Simulation summary

Hf2Si (space group I4/mcm), missing Si atom / RPBE + dilute-defect thermodynamics with r2SCAN vibrations (remark: the same calculation in r2SCAN missed its lab check on diffusion in compounds) / log10 of the equilibrium defect site fraction (per lattice site) at 400 °C, on-stoichiometry: -17.4 / log10 ceq (per lattice site) at 400 °C, Hf-rich by 0.2 at.%: -3.0 / log10 ceq (per lattice site) at 400 °C, Si-rich by 0.2 at.%: -27.3
Al3Ni5 (space group Cmmm), interstitial Al, Al-Ni dumbbell on Ni's site, oriented about ⟨100⟩, with the a axis shorter than b / RPBE + dilute-defect thermodynamics with r2SCAN vibrations (remark: not checked against measurements) / log10 of the equilibrium defect site fraction (per lattice site) at 400 °C, on-stoichiometry: -27.7 / log10 ceq (per lattice site) at 400 °C, Al-rich by 0.2 at.%: -27.0 / log10 ceq (per lattice site) at 400 °C, Ni-rich by 0.2 at.%: -28.4